First-principles data

tetragonal HgCd₂Te₂Se(116) slab [I4̄m2, no. 119] | r²SCAN+rVV10 | specific surface energy 0.35 J/m²
BaZnO2 [Cmcm], (130) surface | r2SCAN meta-GGA | specific surface energy 0.65 J/m²
tetragonal LaPt₂Si₂(102) slab [P4/nmm, no. 129] | r²SCAN+rVV10 | specific surface energy 1.66 J/m²
monoclinic CsBC₂F₈(110) slab [P2₁/m, no. 11] | r2SCAN meta-GGA (remark: perhaps lowered by a distortion) | specific surface energy 0.10 J/m²